Simulation summary

r2SCAN meta-GGA predicts that Y₂AgAu₆ in C2/m has a CIE 1976 lightness of 77, a CIELAB red-green coordinate a* of -1, a b* value of 8 and a C* (CIELAB color) of 8. r2SCAN meta-GGA predicts that Nb₂Ru₃Pt₃ in Pmmm has a CIE 1976 lightness of 84, a CIELAB red-green coordinate a* of 0.00, a b* value of -1 and a C* (CIELAB color) of 1. r2SCAN meta-GGA predicts that SrCaCuGa in Amm2 has a CIE 1976 lightness of 78, a CIELAB red-green coordinate a* of 7, a b* value of 2 and a C* (CIELAB color) of 7. r2SCAN meta-GGA predicts that Ta₁₃Mo₃ in Amm2 has a CIE 1976 lightness of 76, a CIELAB red-green coordinate a* of 1, a b* value of 0.00 and a C* (CIELAB color) of 1. r2SCAN meta-GGA predicts that Nb₅Ir₄Pt in P4/mmm has a CIE 1976 lightness of 80, a CIELAB red-green coordinate a* of -2, a b* value of -2 and a C* (CIELAB color) of 3. r2SCAN+rVV10 gives RbAg4Cl7 in Immm a CIE 1976 lightness of 29, a CIELAB red-green coordinate a* of 33, a b* value of 22 and a C* (CIELAB color) of 40. r2SCAN meta-GGA predicts that La₆CoRu₂Au in R3 has a CIE 1976 lightness of 79, a CIELAB red-green coordinate a* of 0.00, a b* value of 0.00 and a C* (CIELAB color) of 0.00. r2SCAN meta-GGA predicts that WRuAl in Cmcm has a CIE 1976 lightness of 77, a CIELAB red-green coordinate a* of -4, a b* value of -2 and a C* (CIELAB color) of 4. r2SCAN+rVV10 gives CuAuSn₂Se₄ in Fmm2 a CIE 1976 lightness of 68, a CIELAB red-green coordinate a* of -4, a b* value of 2 and a C* (CIELAB color) of 5. r2SCAN meta-GGA gives Y₅CS₅ in C2/m a CIE 1976 lightness of 54, a CIELAB red-green coordinate a* of -4, a b* value of 7 and a C* (CIELAB color) of 8. r2SCAN meta-GGA gives Mg₂AuGa₂ in C2/m a CIE 1976 lightness of 85, a CIELAB red-green coordinate a* of -1, a b* value of -2 and a C* (CIELAB color) of 2. r2SCAN meta-GGA gives MnFeCoAl in F4̄3m a CIE 1976 lightness of 79, a CIELAB red-green coordinate a* of -7, a b* value of 9 and a C* (CIELAB color) of 11. r2SCAN meta-GGA predicts that SrNiAl₉ in P6₃/mmc has a CIE 1976 lightness of 86, a CIELAB red-green coordinate a* of 0.00, a b* value of -3 and a C* (CIELAB color) of 3. r2SCAN meta-GGA gives PdAgAl2 in Fm-3m a CIE 1976 lightness of 80, a CIELAB red-green coordinate a* of -2, a b* value of 0.00 and a C* (CIELAB color) of 2. r2SCAN+rVV10 gives AgBi in P6₃/mmc a CIE 1976 lightness of 85, a CIELAB red-green coordinate a* of 6, a b* value of -2 and a C* (CIELAB color) of 6. r2SCAN meta-GGA predicts that Zr2Ru in I4/mmm has a CIE 1976 lightness of 79, a CIELAB red-green coordinate a* of -1, a b* value of -3 and a C* (CIELAB color) of 3.